r2SCAN+rVV10 gives the reaction O-Hf(NMe2)3* + O → O-HfO(NMe2)2* + NMe2 (ligand's substitution by a radical; following O-H* + Hf(NMe2)4 → O-Hf(NMe2)3* + HNMe2; the grafted Hf is bonded to two O of the surface) on monoclinic HfO2(-111) ALD starting surface with 2.3 terminal hydroxyls and 2.3 bridging hydroxyls (OH) per nm² (in-plane supercell area 1.31 nm²) a length of the new Hf-O bond in the product of 2.01 Å.

HSE06 ΔSCF on r2SCAN+rVV10 geometries predicts that an O atom (in HIOSb; bonded to H and Sb; accepting an H bond from O, donating an H bond to O) of the adsorbed product of the step O-SbI2* + H2O → O-SbI(OH)* + HI (earlier: SbI3 binds at O-H and loses I as HI) on hydroxylated α-cristobalite SiO2(101) (single silanols, 4.9 OH/nm²) (0.61 nm⁻² coverage) (remark: its lab check passed, but had no case like this; the product may have lower forms; less sure, as electrons probably drifted into a level that the hole pulls down) has a core-level O 1s binding energy (from the vacuum level of the adsorbate-free surface, calibrated to one measured line) of 537.68 eV and a core-level O 1s binding-energy shift (relative to the substrate's own line) of -0.27 eV.